DFT results

Crystal; Space group; Case; Method; Remark; Result
ScRhCu2; No. 123; -; r²SCAN; -; "average DOS within approximately ±0.2 eV of the Fermi level 0.188 states/eV per atom; free-carrier plasma energy averaged over all directions 3.434 eV; in-plane Drude plasma frequency 3.521 eV; ωp ∥ c 3.252 eV; ρ0λ averaged over transport directions 26.84 10⁻¹⁶ Ω m²; resistivity–mean free path product in the basal plane 25.29 10⁻¹⁶ Ω m²"
Sr2RuBO6; No. 225; -; r²SCAN; not the ground state; net magnetic moment μ 0.30 μB per atom
Ti2SiPTe2; No. 115; on the lattice of Hf2SiPTe2; SCAN; -; average DOS within approximately ±0.2 eV of the Fermi level 0.315 states/eV per atom
MgAu6In; No. 187; -; HSE06; doubtful; average DOS within approximately ±0.2 eV of the Fermi level 0.282 states/eV per atom